Q: What does r2SCAN+rVV10 with HSE06 band edges give for a Hf₂Te(001) (C2/m)/Ge₂Sb₂Te₅(0001) (P-3m1) Schottky contact (remark: this method failed a lab check: a barrier's change between two metals on one substrate)?
A: The barrier height Φ_Bn is -0.13 eV and the barrier height Φ_Bp is 0.47 eV.